Calculated properties

At the DFT (r2SCAN) level, Ti4AgIn3 (space group I4/mmm) shows a colour parameter L* of 76, an a* of 1, a yellowness (b*) of 2 and a CIELAB chroma C* of 2. According to DFT (r2SCAN), La5Zn2Ga5 (space group C2/m) has a colour parameter L* of 78, an a* of -1, a yellowness (b*) of 1 and a CIELAB chroma C* of 1. According to DFT (r2SCAN), NiAu4Zn5 (space group P4/mmm) has a colour parameter L* of 84, an a* of 3, a yellowness (b*) of 4 and a CIELAB chroma C* of 5. At the DFT (r2SCAN) level, Zn7Al3 (space group C2/m) shows a colour parameter L* of 90, an a* of 9, a yellowness (b*) of -3 and a CIELAB chroma C* of 9. At the DFT (r2SCAN) level, NbMnPt2 (space group P4/mmm) shows a colour parameter L* of 82, an a* of -2, a yellowness (b*) of 2 and a CIELAB chroma C* of 3. According to DFT (r2SCAN), Ta4AlC2S (space group P-6m2) has a colour parameter L* of 77, an a* of 6, a yellowness (b*) of 8 and a CIELAB chroma C* of 10. According to DFT (r2SCAN), Ba3GaGe3 (space group Imm2) has a colour parameter L* of 70, an a* of -2, a yellowness (b*) of -5 and a CIELAB chroma C* of 5. At the DFT (r2SCAN) level, Pt3In2Sn2 (space group C2/m) shows a colour parameter L* of 78, an a* of 3, a yellowness (b*) of 2 and a CIELAB chroma C* of 4. According to r²SCAN+rVV10, Sr3Au4Sb4 (space group Immm) has a colour parameter L* of 72, an a* of -1, a yellowness (b*) of 2 and a CIELAB chroma C* of 2. At the DFT (r2SCAN) level, Rh2Ti4S9 (space group P-3c1) shows a colour parameter L* of 67, an a* of 6, a yellowness (b*) of 3 and a CIELAB chroma C* of 7. At the DFT (r2SCAN) level, Ag5In3 (space group Cmmm) shows a colour parameter L* of 92, an a* of 0.00, a yellowness (b*) of 3 and a CIELAB chroma C* of 3. According to DFT (r2SCAN), ZrAu3Zn (space group C2/m) has a colour parameter L* of 78, an a* of 0.00, a yellowness (b*) of 2 and a CIELAB chroma C* of 2.